Computed values

Crystal, Space group, System, Theory, Remark, Result, experiment
L12 Ir3Ta, "Pm-3m, cubic", under 4 GPa pressure, PBEsol, without LO-TO splitting, highest phonon wavenumber at q = 0 (without LO–TO splitting) 184 1/cm, -
γ-indium monoselenide, -, shear strain of +3.38% between the [1-100] and [11-20] directions, HSE06+D3, without LO-TO splitting, highest phonon wavenumber at q = 0 (without LO–TO splitting) 230 1/cm, "unstrained InSe (γ (3R), R3m): highest zone-centre phonon = 225 cm⁻¹ (single crystal, A1 nonpolar mode, Raman scattering)"
Pb5S2Se3, Immm, -, r2SCAN, -, volume per atom 28.3 Å³ per atom, -
AlPd2Cu, Fm-3m, -, HSE06, -, D(E) averaged from about 0.2 eV below to about 0.2 eV above E_F 0.338 states/eV per atom; average v_F 8.889 10⁵ m/s, -
MnAu4, I4/m, on the lattice of TiAu4, r2SCAN, -, lowest zone-center optical phonon frequency (negative if imaginary) 59.22 1/cm, -
monoclinic Mg2O3Zn, "Cc, monoclinic", -, PBEsol, -, formation energy -2.24 eV per atom, -
monoclinic Al2In2N3P, "Cm, monoclinic", "uniaxial ε_[001] = +1.5%, ε_⊥ = 0", HSE06, -, calculated bandgap 0.48 eV, -
tetragonal Ag2MgPbSe4, "I-42m, tetragonal", -, PBEsol, without LO-TO splitting, highest phonon wavenumber at q = 0 (without LO–TO splitting) 276 1/cm, -
monoclinic ordered Sn0.5Ge0.5, "C2/m, monoclinic", -, optB86b-vdW, -, D(E) averaged from about 0.2 eV below to about 0.2 eV above E_F 0.046 states/eV per atom, -
tetragonal CGeSn2, "I-42d, tetragonal", -, PBEsol+D3, doubtful: it includes the strain energy of another functional's geometry, formation energy 0.51 eV per atom, -
B6AsP3Sb2, P1, -, r2SCAN, -, volume per atom 13.9 Å³ per atom, -
tetragonal Cu2Mg3Pb, "P4/mmm, tetragonal", -, WC, -, D(E) averaged from about 0.2 eV below to about 0.2 eV above E_F 0.318 states/eV per atom, -